Computed values

Ru atom dissolved interstitially in amorphous ZrSiO₄, charge state q = +4, lowest-energy site per supercell, averaged over supercells | r2SCAN (remark: this method missed its lab check; a learned potential made the glass) | separation of the ruthenium atom from its closest neighbor 1.85 Å